DFT results

1. rutile VO2: PBEsol D(E) averaged from about 0.4 eV below to about 0.4 eV above EF 0.536 states/eV per atom, degree of spin polarisation around EF 71.50 %, maximum local spin moment 0.802 μB
2. GeSi2N4(010) (P2_1/m), 4.4 Å film: PBE0@PBE conduction band minimum below the vacuum level 4.48 eV